First-principles data

SnCuO2 in P4mm, sheet, 3 layers; LDA (remark: doubtful); density of states within about 0.2 eV of the Fermi level 0.315 states/eV per atom